rev-vdW-DF2//r2SCAN+rVV10 run on fluorinated alpha-Al2O3(0001), 15.3 F/nm², ligand transfer F* + Al(C2H5)3 → C2H5* + AlF(C2H5)2, which hands C2H5 to a top Al atom (originally bonded to 3 O and 3 F), surface unit cell of 1.37 nm² (remark: not checked against measurements; a surface atom is also pulled from its site; the product has a lower form) finished: reaction energy (from the separated reactants to the separated products) = 1.75 eV, desorption energy of the gaseous product = 1.63 eV